{"compound": "H-precovered Si₀.₅Ge₀.₅(001)-(2×1), reaction site excepted, under −2.0% epitaxial strain to match Si", "system": "reaction Cl* + H* → HCl(g) (recombinative desorption) at neighbouring atoms of two dimers in one row (Si-Cl and Si-H), 2.36 nm² slab cell", "method": "r²SCAN+rVV10", "remark": "one random arrangement of the alloy; the saddle may be that of another motion", "TS distance between the Cl and H atoms that become bonded [Å]": 1.37, "R(Si-H) in the transition-state geometry, bond broken [Å]": 2.11, "R(Si-Cl) in the transition-state geometry, bond broken [Å]": 5.73, "minimum possible magnitude of the imaginary frequency at the saddle point [cm⁻¹]": 18}